crystal & theory & remark & static dielectric constant \\
\hline
amorphous Sn$_{0.7}$Zn$_{0.3}$O$_x$ & r2SCAN & a learned potential made the glass & 14.1 \\
amorphous In64Al36 oxide & r2SCAN & a learned potential made the glass & 13.9 \\
amorphous La$_{0.91}$Zr$_{0.09}$O$_{1.54}$ & r2SCAN & a learned potential made the glass & 26.2 \\
amorphous S$_{0.54}$Ge$_{0.31}$As$_{0.15}$ & r2SCAN & a learned potential made the glass & 9.60 \\
amorphous Si33Te67 & r2SCAN & a learned potential made the glass & 10.6 \\
amorphous Se$_{0.76}$As$_{0.24}$ & r2SCAN & a learned potential made the glass & 9.12 \\
amorphous hafnium aluminum oxynitride (Al/(Hf+Al) = 0.09, N/(N+O) = 0.23) & r2SCAN & a learned potential made the glass & 20.5 \\
amorphous Zr68Ti13Al12Hf7 oxide & r2SCAN & a learned potential made the glass & 22.7 \\
amorphous Al$_{0.83}$Si$_{0.17}$O$_{1.58}$ & r2SCAN & a learned potential made the glass & 7.88 \\
amorphous Al$_{0.42}$Hf$_{0.33}$Zr$_{0.25}$O$_{1.79}$ & r2SCAN & a learned potential made the glass & 15.6 \\
amorphous Ta$_{0.58}$Zr$_{0.42}$O$_{2.29}$ & r2SCAN & a learned potential made the glass & 21.5 \\
amorphous Hf56Sc44 oxynitride with 35% N & r2SCAN & a learned potential made the glass & 23.5 \\
amorphous Hf$_{0.49}$Zr$_{0.22}$Al$_{0.16}$Y$_{0.13}$O$_{1.86}$ & r2SCAN & a learned potential made the glass & 18.0 \\
amorphous Al$_{0.59}$Si$_{0.41}$O$_{1.71}$ & r2SCAN & a learned potential made the glass & 6.33 \\
amorphous Sn61Ge25In14 oxide & r2SCAN & a learned potential made the glass & 14.0 \\
amorphous Al$_{0.32}$Ta$_{0.07}$Te$_{0.61}$O$_{1.88}$ & r2SCAN & a learned potential made the glass & 14.6 \\
amorphous In$_{0.52}$Sn$_{0.26}$Si$_{0.13}$Al$_{0.09}$O$_{1.7}$ & r2SCAN & a learned potential made the glass & 14.0 \\
amorphous As$_{0.35}$Se$_{0.34}$S$_{0.31}$ & r2SCAN & a learned potential made the glass & 9.66 \\
amorphous Si$_{0.7}$Zn$_{0.3}$O$_{1.7}$ & r2SCAN & a learned potential made the glass & 5.47 \\
amorphous hafnium silicon oxynitride (Si/(Hf+Si) = 0.26, N/(N+O) = 0.11) & r2SCAN & a learned potential made the glass & 13.7 \\
amorphous Si$_{0.85}$Ca$_{0.15}$O$_{1.85}$ & r2SCAN & a learned potential made the glass & 5.21 \\
amorphous silicon-nitrogen-hydrogen (45 at.% Si, 7 at.% N and 48 at.% H, 2.091 g/cc) & r2SCAN & a learned potential made the glass & 10.5 \\
amorphous zirconium hafnium oxynitride (Hf/(Zr+Hf) = 0.31, N/(N+O) = 0.18) & r2SCAN & a learned potential made the glass & 24.4 \\
amorphous In$_{0.52}$Sn$_{0.25}$Zr$_{0.13}$W$_{0.1}$O$_{1.84}$ & r2SCAN & a learned potential made the glass & 18.1 \\